Calculated properties

When Mn replacing Ga neighboring a N vacancy (Mn_Ga–V_N) in hexagonal gallium nitride (charge +1, spin 2, about Cs symmetry, nucleus: Ga with 4 N at 1.93 to 1.98 Å, 3.12 Å from the atom with the most spin, mean of 2 alike) is calculated with DD-PBE0 on HSE06 geometries, the C_Q(⁶⁹Ga) is 12.4 MHz and the atomic spin population (Voronoi partitioning) is 0.002 electrons.